DFT results

According to r2SCAN, B substituting for Si at the (111)[1$\bar{1}$0] Σ3 symmetric tilt grain boundary in fluorite-type NiSi$_2$ (lowest-energy site, one solute atom per 0.88 nm²) has a shortest B-Ni distance from the solute of 2.10 Å, a shortest B-Si distance from the solute of 2.25 Å, a QTAIM charge of the B solute of -0.40 e and a volume of the Voronoi polyhedron around the B solute of 13.5 Å³.